Crystal & Space group & Case & Functional & Remark & Result & measured \\
\hline
NaCl-type BaO & - & barium diffusion via vacancies, ion charge: 2, path: the easiest & r2SCAN on a learned potential's paths & - & migration barrier 1.35 eV & - \\
BiSbTe3 & #10 & tellurium diffusing interstitially, path: the easiest & r2SCAN+rVV10 on a learned potential's paths & - & migration barrier 0.21 eV & - \\
CaO & - & calcium diffusion via vacancies, q=-2 & RPA+ on HSE06's orbitals & not checked against measurements & migration barrier (one hop, over the shortest distance, 3.39 Å) 2.18 eV & - \\
β-Ga2O3 & - & lithium diffusing interstitially, q=+1 & CCSD(T) embedded in RPA+ & this method missed its lab check & migration barrier (along [0 1 0]) 0.35 eV & - \\
zinc blende BAs & - & carbon diffusing interstitially, q=-2 & CCSD(T) embedded in RPA+ & In earlier runs, with structures that HSE06 relaxed itself, its barrier was 1.44 eV, so r2SCAN's may not suit this or the later methods; HSE06's own value at that k-point differs by 0.49 eV from that with the cell's usual sampling, so the defect's levels disperse or its state differs; The program warned of gap_may_close; The region's orbitals weren't clearly set apart from the rest in both structures, so the two regions may not be alike; The program warned of embedding_orbital_count_uncertain and gap_may_close; this method missed its lab check & migration barrier (at least along [0 0 1]) 1.40 eV & - \\
GeO2 & - & N migration by the vacancy mechanism, rutile, on O's site, paired with a vacancy of O, charge +1 & RPA+ on r2SCAN's orbitals & this method missed its lab check & migration barrier (in all three dimensions) 2.55 eV & - \\
Al2O3 & - & Ge migration by the vacancy mechanism, corundum, on Al's site, paired with a vacancy of Al, charge -2 & RPA+ on r2SCAN's orbitals & this method missed its lab check & migration barrier (within the (0 0 1) plane) 2.43 eV & - \\
InP & - & tantalum diffusing interstitially, q=+4, unpaired electrons: 1 & HSE06 & - & migration barrier (in all three dimensions) 1.88 eV & - \\
diamond-cubic C & #227 & vacancy-mediated silicon diffusion on the carbon sublattice, q=-2 & r2SCAN & - & migration barrier (in all three dimensions) 7.83 eV & - \\
SnO2 & P42/mnm & Ag migration by the interstitial mechanism, rutile, charge +1 & r2SCAN & - & migration barrier (along [0 0 1]) 0.12 eV; upper bound on the migration barrier (in all three dimensions) 1.60 eV & - \\
hexagonal BN & #194 & vacancy-mediated carbon diffusion on the nitrogen sublattice, q=0 & HSE06 & - & migration barrier (in all three dimensions) 6.14 eV; top of the highest hop in which the guest moves 5.23 eV & - \\
bixbyite In2O3 & #206 & vacancy-mediated lanthanum diffusion on the indium sublattice, q=-3 & HSE06 & - & migration barrier (in all three dimensions) 2.38 eV; top of the highest hop in which the guest moves 1.86 eV & - \\
AlAs & - & Ru migration by the interstitial mechanism, zinc-blende, charge +2 & RPA+ on r2SCAN's orbitals & At the highest saddle the closed shell isn't the lowest electronic state; If the spin changes on the way, to 2 unpaired electrons, the barrier in r2SCAN in the smaller cell could be as low as 2.23 eV; If the spin changes on the way, to 4 unpaired electrons, the barrier in r2SCAN could be as low as 2.14 eV; If the spin changes on the way, to 4 unpaired electrons, the barrier in HSE06 could be as low as 2.14 eV; r2SCAN's gap at that k-point is only 0.36 eV in one structure, and the RPA is unsure at small gaps & migration barrier (in all three dimensions) 2.35 eV & - \\
polar orthorhombic HfO2 & - & magnesium diffusing interstitially, q=+2 & CCSD(T) embedded in RPA+ & this method missed its lab check & migration barrier (along [0 0 1]) 2.34 eV & - \\
SiO2 & - & C migration by the vacancy mechanism, α-quartz, on O's site, paired with a vacancy of O, charge 0, unpaired electrons: 2 & RPA+ on HSE06's orbitals & The r2SCAN search in the smaller supercell gave a path whose top lies 0.2 eV above this path's highest saddle in that same cell; this method missed its lab check & migration barrier (in all three dimensions) 4.66 eV & - \\
CdTe & - & In migration by the interstitial mechanism, zinc-blende, charge +1 & HSE06 & this method missed its lab check & migration barrier (in all three dimensions) 0.81 eV & - \\
cubic Ti2C & - & titanium diffusion via vacancies, path: the easiest & r2SCAN on a learned potential's paths & - & migration barrier 2.51 eV & - \\
GaSb & - & Zr migration by the interstitial mechanism, zinc-blende, charge +1, unpaired electrons: 3 & r2SCAN & If the spin changes on the way, to 1 unpaired electrons, the barrier in r2SCAN could be as low as 1.47 eV & migration barrier (in all three dimensions) 1.91 eV & - \\
ZrSiO4 & I41/amd & P migration by the interstitial mechanism, zircon-type, charge -1 & r2SCAN & - & migration barrier (along [0 0 1]) 0.83 eV; upper bound on the migration barrier (in all three dimensions) 1.44 eV & - \\
M-type TaGdO4 & #15 & gadolinium diffusion via vacancies, ion charge: 3, path: the easiest & r2SCAN on a learned potential's paths & - & migration barrier 3.23 eV & - \\
Si & - & sulfur diffusing interstitially, q=0 & r2SCAN & - & migration barrier (in all three dimensions) 1.48 eV & - \\
wurtzite BeO & - & oxygen diffusion via vacancies, q=+2 & HSE06 & not checked against measurements & migration barrier (one hop, over the shortest distance, 2.68 Å) 2.24 eV & - \\
rhombohedral TaLiO3 & - & oxygen diffusion via vacancies, q=+2 & r2SCAN & not checked against measurements & migration barrier (one hop, over the third shortest distance, 2.83 Å) 0.96 eV & - \\
monoclinic ZrO2 & - & vacancy-mediated aluminum diffusion on the zirconium sublattice, q=-5 & r2SCAN & The guest and the vacancy have formal charges of one sign, so they may repel, and be kept together only by the definition; this method missed its lab check & migration barrier (along [0 0 1]) 1.85 eV & - \\
MgO & - & Al migration by the vacancy mechanism, rock-salt, on Mg's site, paired with a vacancy of Mg, charge -1 & HSE06 & this method missed its lab check & migration barrier (in all three dimensions) 2.18 eV & - \\
GaP & - & vacancy-mediated sulfur diffusion on the phosphorus sublattice, q=-2 & r2SCAN & this method missed its lab check & migration barrier (in all three dimensions) 3.03 eV & - \\
ZnSe & - & molybdenum diffusing interstitially, q=+3, unpaired electrons: 3 & r2SCAN & - & migration barrier (in all three dimensions) 1.44 eV & - \\
β-Si3N4 & - & chromium diffusing interstitially, q=+2, unpaired electrons: 4 & r2SCAN & this method missed its lab check & migration barrier (along [0 0 1]) 0.34 eV & - \\
UCs2O4 & #139 & oxygen diffusing interstitially, path: the easiest & r2SCAN on a learned potential's paths & - & migration barrier 1.49 eV & - \\
Ni & - & vacancy-mediated indium diffusion on the nickel sublattice & r2SCAN & - & migration barrier (in all three dimensions) 1.38 eV; top of the highest hop in which the guest moves 0.60 eV; activation energy of diffusion 2.51 eV; vacancy formation energy 1.52 eV; solute-vacancy binding energy (positive if they attract) 0.39 eV & Ni (Fm-3m): activation energy of diffusion = 250 kJ/mol (for In, impurity diffusion in the lattice) \\
hexagonal La2O3 & - & vacancy-mediated germanium diffusion on the lanthanum sublattice, q=-2 & HSE06 & The lowest form's or the saddle's largest moves, in the smaller cell and then in HSE06, add up to over 0.8 Å, so HSE06's value is less sure; this method missed its lab check & migration barrier (within the (0 0 1) plane) 1.91 eV & - \\
orthorhombic Si2N2O & #36 & tungsten diffusing interstitially, q=+2, unpaired electrons: 2 & HSE06 & If the spin changes on the way, to 4 unpaired electrons, the barrier in r2SCAN could be as low as 0.76 eV; If the spin changes on the way, to 4 unpaired electrons, the barrier in HSE06 could be as low as 0.77 eV & migration barrier (along [0 0 1]) 0.99 eV & - \\